the Al vacancy on Al/Cu-terminated C2/m CuAl(20-1), ideal cut, cell with β = 125° by r²SCAN (remark: not checked against measurements; a lower form of the defect may exist; another, rearranged cut of this plane is lower; this ideal face wouldn't be stable in equilibrium) => Vineyard attempt frequency along [0-10] 41 THz, absolute value of the imaginary vibrational frequency at the transition state, along [0-10] 2.7 THz
gaseous IrCl2⁺, quintet, cation of: iridium dichloride by B2GP-PLYP-D3(BJ)//ωB97X-D3(BJ) => electronic energy of the S = 1 state relative to the S = 2 state 0.22 eV
N2(ads) → 2 N(ads) on Ni(111) by rev-vdW-DF2 => N–N separation in the transition state of the bond undergoing scission 1.73 Å, modulus of the imaginary harmonic frequency of the transition structure on a rigid slab 599 cm-1, q_ads(TS), net Bader charge -1.19 e, zero-point energy contribution to the forward activation barrier -0.07 eV
interstitial O at the Σ75 (3 -4 0)/(2 -11 10) 52.2° asymmetric grain boundary in CsCl-type NiAl, site at rank 128 of 141 in descending stability according to a machine-learned interatomic potential, solute atoms per area 0.81 nm⁻² by r²SCAN (remark: not checked against measurements; may depend on the cell's size) => segregation energy relative to the most stable site in bulk NiAl (negative if bound) -0.13 eV
gaseous InMe3(PH3), name: trimethyl(phosphine)indium by ωB97M-V//ωB97X-D3(BJ) (remark: not checked against measurements) => vertical ionization potential 8.61 eV, adiabatic ionisation energy 7.62 eV, AEA (anion consists of loosely bound fragments) 0.05 eV, VDE (anion optimizes to a loose complex of fragments) 1.00 eV
an isolated pair of neutral Cl and Sr atoms, lowest electronic state found, head-on collision, by centre-of-mass energy by scalar-relativistic r2SCAN (remark: not checked against measurements) => internuclear separation at closest approach for E = 1 eV 1.863 Å, internuclear separation at closest approach for E = 3 eV 1.790 Å, internuclear separation at closest approach for E = 10 eV 1.622 Å, internuclear separation at closest approach for E = 30 eV 1.378 Å, internuclear separation at closest approach for E = 100 eV 1.062 Å, internuclear separation at closest approach for E = 300 eV 0.793 Å
aniline on the clean W(110) surface, adsorbed without dissociation, 0.88/nm² by rev-vdW-DF2 (remark: the same calculation in r2SCAN+rVV10 missed its lab check) => adsorption energy, negative when adsorption is favourable -3.24 eV
otherwise H-terminated Si(001)-(2×1), reaction GeH3* → GeH* + H2(g) (elimination from an adsorbed fragment; the group's H leaves with one of its own H atoms) at the two atoms of one dimer (Si-GeH3 and Si-H), 2.36 nm² surface cell by transition-state theory on rev-vdW-DF2//r2SCAN+rVV10 (remark: not checked against measurements; a higher saddle may lie on the way; the surface rearranged as it relaxed) => log₁₀ of the first-order rate constant for barrier crossing at 400 °C, in s⁻¹ 2.2, log₁₀ of the first-order rate constant for barrier crossing at 600 °C, in s⁻¹ 4.7, log₁₀ of the first-order rate constant for barrier crossing at 800 °C, in s⁻¹ 6.3, log₁₀ of the first-order rate constant for barrier crossing at 1000 °C, in s⁻¹ 7.4